DFT results

HISS gives interstitial N2 in amorphous In-Zn-O (In:Zn = 2:1) (at a site beside a void where it rests at charge 0 as an N2 molecule, with N bonded to Zn at 2.35 Å, and N bonded to Zn at 2.23 Å, Fermi level at the conduction band minimum, against N2 gas) (remark: a learned potential made the glass; not checked against measurements; without dispersion; one site in one model) a formation energy in charge state 0 of 1.42 eV.

RPBE//rev-vdW-DF2 gives Mo(110) with adsorbed BF2 (remark: the same calculation in rev-vdW-DF2 missed its lab check) a formation energy E_f with respect to gaseous HF, BH3 and H2 of -2.75 eV.